First-principles data

According to HSE, a neutral H interstitial in Zr4SnC2Sb (P-6m2) (32-atom cell) has a DOS within ~0.4 eV of EF of 0.350 states/eV per atom. According to HISS, a Na-on-Ca substitution in Ca₂CuO₃ (calcium copper oxide) (No. 71) (substituted fraction x = 1/10) has a DOS within ~0.4 eV of EF of 0.058 states/eV per atom. At the HSE level, intermetallic GdPd₂Ga₃ (No. 191) shows a bulk modulus B0 of 118 GPa. According to DD-RSH-CAM, a S-on-I substitution (site 4 of 4) in CsFeI₄ (cesium iron iodide) (No. 14) (substituted fraction x = 1/16) (remark: not the ground state) has a computed largest energy gap near the Fermi level of 2.838 eV, a computed gap between the highest occupied and lowest unoccupied levels of 2.838 eV, a total spin moment ms of the cell of 19 μ_B and a largest single-site spin moment (m_max) of 4.285 μ_B. According to vdW-DF2, a (101)-oriented surface of K₂MnCl₄Br₂ (No. 139) (22.6 Å slab) has a net magnetization of 0.33 Bohr magnetons per atom. According to HSE, Y2Rh3Si (P63/mmc) has a computed electronic band gap of 0.00 eV. At the GGA-PBEsol level, a (100)-oriented surface of Co₂PdSi₂ (cobalt palladium silicide) (No. 127) (9.9 Å slab) shows a computed electronic band gap of 0.00 eV. According to HSE, a (110)-oriented surface of intermetallic IrNi₅Zn₄ (No. 123) (3.7 Å slab) has a DOS within ~0.2 eV of EF of 0.389 states/eV per atom. At the r²SCAN level, Ca₄SnP (calcium tin phosphide) (No. 123) shows a unit-cell edge length a of 5.074 Å and a c-axis length of 7.190 Å. At the r²SCAN level, a (100)-oriented surface of intermetallic VFePt₂ (No. 59) (8.6 Å slab) (remark: doubtful) shows a DOS within ~0.2 eV of EF of 0.616 states/eV per atom, a spin polarisation near the Fermi level of -40.52 % and a largest single-site spin moment (m_max) of 3.289 μ_B. At the GGA-PBEsol level, a (112̄0)-oriented surface of intermetallic Pt₃Ni (No. 166) (6.8 Å slab) shows a spin polarisation near the Fermi level of -20.13 % and a largest single-site spin moment (m_max) of 0.839 μ_B. At the HSE level, a Bi-on-Ge substitution in La₃GeS₂ (No. 164) (substituted fraction x = 1/4) shows a substitution energy of -0.28 eV. According to MACE-MPA-0 (machine-learned potential), intermetallic Ag₁₀AlCd (No. 12) has a formation energy of -0.04 eV atom⁻¹. According to r2SCAN+D3(BJ)-ATM, a (101)-oriented surface of Cs₂TeCl₄I₂ (No. 139) (6.3 Å slab) has a surface energy per unit area of 0.11 J/m2. At the r²SCAN level, SrAc2S2H4 (I4/mmm) shows a formation energy of -1.43 eV atom⁻¹. At the r²SCAN level, a Cu-on-Pt substitution in PtSbTe (No. 198) (substituted fraction x = 1/8) shows a DOS within ~0.4 eV of EF of 0.382 states/eV per atom.